DFT results

With EAM (force field), we obtain for CoPt2Pd2 (I4mm) a bulk elastic modulus of 249 GPa. With DFT-LDA, we obtain for Co₃Si (P6₃/mmc) (+2.4% uniaxial strain along [0001]) a min. optical phonon freq. at Γ (imag. as negative) of 46.62 cm^-1. Calculations on NaICl₂ (C2/c) with hybrid DFT (HSE06) yield a volume of 32.1 A^3/atom. With DFT (PBEsol), we obtain for CrB-type YGe (+1.6% biaxial strain in the (001) plane) a min. optical phonon freq. at Γ (imag. as negative) of 102.9 cm^-1. Calculations on Mg₂Pb₃S₅ (R3̄m) (-2% uniaxial strain along [1-100]) with PBEsol0 yield a volume of 22.0 A^3/atom. With hybrid DFT (HSE06), we obtain for TaMo₃Au₂ (Amm2) a density of states N(E) averaged over approximately E_F ± 0.2 eV of 0.507 states/eV per atom. With hybrid DFT (HSE06), we obtain for calcium metatantalate (C2/m) (remark: doubtful: it includes the strain energy of another functional's geometry) an enthalpy of formation of -3.09 eV atom⁻¹. With PET-OMAD-S (machine-learned potential), we obtain for Ca₂MgNAs (P4/mmm) a volume of 18.8 A^3/atom. Calculations on MoNi₅ (P4/mmm) with DFT (PBEsol) yield a theoretical E_g of 0.00 eV. With optB86b-vdW, we obtain for TiAgZnCd (P4mm) a volume of 16.9 A^3/atom. Calculations on KNaIn₂Si₂ (P4mm) with r2SCAN+SOC yield a density of states N(E) averaged over approximately E_F ± 0.2 eV of 0.165 states/eV per atom. Calculations on RbYRuH₆ (F4̄3m) with DFT (PBEsol) (remark: doubtful) yield a hole effective mass m_h* harmonically averaged over directions of 5.370 m0. Calculations on ScIn₂S₄ (Imma) with optB88-vdW (remark: doubtful: it includes the strain energy of another functional's geometry) yield an enthalpy of formation of -1.14 eV atom⁻¹. Calculations on BaAgAl₃ (I4mm) (on the lattice of BaAgGa3) with DFT (PBEsol) (remark: doubtful) yield a c-axis Drude plasma frequency of 4.270 eV. Calculations on YHfB4 (Immm) with hybrid DFT (HSE06) yield a theoretical E_g of 0.00 eV. Calculations on Cu₅In (C2/m) (-3% biaxial strain in the (001) plane) with DFT (r2SCAN) (remark: without LO-TO splitting) yield a highest phonon wavenumber at q = 0 (without LO–TO splitting) of 243 cm^-1. With HSE06+D3(BJ), we obtain for ZnBiCl (Cmcm) a theoretical E_g of 0.54 eV. Calculations on BaSnS2 (P21/m) with hybrid DFT (HSE06) yield a theoretical E_g of 1.23 eV. When BaSnS2 (monoclinic, P21/c) is measured, the band gap is 2.4 eV. With DFT-LDA, we obtain for BaNiO₂ (Cmcm) (+3.6% shear strain between [001] and [010]) (remark: without LO-TO splitting) a highest phonon wavenumber at q = 0 (without LO–TO splitting) of 608 cm^-1. Calculations on Cd2ZnS3 (Cmc21) with DFT (r2SCAN) yield a volume of 23.3 A^3/atom. With hybrid DFT (HSE06), we obtain for YZrB₄ (Immm) (remark: doubtful: it includes the strain energy of another functional's geometry) an enthalpy of formation of -0.84 eV atom⁻¹. Calculations on CdBe₂S₂Se (Imm2) (-0.8% uniaxial strain along [100]) with DD-r2SCANH yield a theoretical E_g of 3.09 eV. With hybrid DFT (HSE06), we obtain for BaPb₂N₂ (P3̄m1) a min. optical phonon freq. at Γ (imag. as negative) of 42.42 cm^-1. With hybrid DFT (HSE06), we obtain for TaCo₃ (Fmmm) a total magnetic moment per atom of 0.95 μB per atom.